According to DFT (r2SCAN), the (0001) surface of ZnWN2 (P63/mmc) has a specific surface energy of 1.69 J/m2.

According to DFT (r2SCAN), the (130) surface of BaCu5Si3 (Cmcm) (remark: perhaps lowered by a distortion) has a specific surface energy of 1.08 J/m2.

According to DFT (r2SCAN), Hf8C3N4(20-1) surface (C2/m, no. 12) has a specific surface energy of 1.87 J/m2.

According to DFT (r2SCAN), Mg2Ni3Pt(10-11) surface (R-3m, no. 166) has a specific surface energy of 1.68 J/m2.

According to r2SCAN+rVV10, K8Hg3CdTe4(210) surface (Pm-3m, no. 221) has a specific surface energy of 0.36 J/m2.

According to DFT (r2SCAN), the (110) surface of beta-Zn2V2O7 (C2/m) has a specific surface energy of 0.48 J/m2.

At the r2SCAN+rVV10 level, Zn2Be8Se7S3(102) surface (P1, no. 1) shows a specific surface energy of 0.65 J/m2.

At the r2SCAN+rVV10 level, Cs3CaSn2Br9(110) surface (Pnma, no. 62) (remark: perhaps lowered by a distortion) shows a specific surface energy of 0.21 J/m2.

According to DFT (r2SCAN), the (30-31) surface of SrPt3Al2 (P6/mmm) has a specific surface energy of 1.45 J/m2.

At the DFT (r2SCAN) level, ZrZnIn(10-10) surface (P6_3/mmc, no. 194) shows a specific surface energy of 1.42 J/m2.

According to DFT (r2SCAN), TlAgS(100) surface (Pnma, no. 62) has a specific surface energy of 0.22 J/m2.

According to DFT (r2SCAN), La3AgSnS7(0001) surface (P6_3, no. 173) has a specific surface energy of 0.70 J/m2.

According to DFT (r2SCAN), Zn12Sn5Si7N24(101) surface (C2, no. 5) has a specific surface energy of 2.10 J/m2.

At the DFT (r2SCAN) level, Ag2BeSiS4(101) surface (I-4, no. 82) (remark: may be polar) shows a specific surface energy of 0.50 J/m2.

According to DFT (r2SCAN), KSr7Ir4Ta4O24(001) surface (P-4, no. 81) has a specific surface energy of 1.37 J/m2.

At the r2SCAN+rVV10 level, the (100) surface of In8As7PS32 (P-4) (remark: may be polar) shows a specific surface energy of 0.42 J/m2.

At the DFT (r2SCAN) level, YZrRe3Os(11-20) surface (R3m, no. 160) shows a specific surface energy of 2.55 J/m2.

According to DFT (r2SCAN), the (110) surface of Na7GdBe8GaO4(AsO4)7 (C2) (remark: may be polar) has a specific surface energy of 0.79 J/m2.

According to DFT (r2SCAN), the (10-10) surface of Ta3C (P63/mmc) has a specific surface energy of 2.48 J/m2.

At the DFT (r2SCAN) level, the (041) surface of Sr5CaCu12Si6Se24 (C2) (remark: may be polar) shows a specific surface energy of 0.38 J/m2.

At the r2SCAN+rVV10 level, BaIr2P2(001) surface (I4/mmm, no. 139) shows a specific surface energy of 0.87 J/m2.

According to DFT (r2SCAN), Ag2Ga(10-10) surface (P-62m, no. 189) has a specific surface energy of 0.87 J/m2.

At the DFT (r2SCAN) level, the (210) surface of V6GeSi (Pm-3) shows a specific surface energy of 2.43 J/m2.

At the DFT (r2SCAN) level, La6Rh5(11-20) surface (P-31c, no. 163) shows a specific surface energy of 0.95 J/m2.

At the r2SCAN+rVV10 level, La32CTe23(001) surface (I-4, no. 82) shows a specific surface energy of 0.91 J/m2.

According to DFT (PBEsol), Ti2Al3(11-2) surface (C2/m, no. 12) has a specific surface energy of 1.65 J/m2.

At the r2SCAN+rVV10 level, Tl7ReP8O16F16(010) surface (C2/m, no. 12) (remark: perhaps lowered by a distortion) shows a specific surface energy of 0.31 J/m2.

According to r2SCAN+rVV10, the (010) surface of CaY3MgInSe8 (Pmc21) has a specific surface energy of 0.74 J/m2.

At the DFT (r2SCAN) level, SrLaMgSbO6(110) surface (Pc, no. 7) (remark: may be polar) shows a specific surface energy of 1.51 J/m2.

According to DFT (r2SCAN), the (10-14) surface of NaAg3Ta4O12 (R3c) has a specific surface energy of 1.05 J/m2.

At the DFT (PBEsol) level, the (10-13) surface of ScCuSb (P63mc) shows a specific surface energy of 1.20 J/m2.

According to DFT (r2SCAN), Be3InBP4(221) surface (P-43m, no. 215) has a specific surface energy of 0.34 J/m2.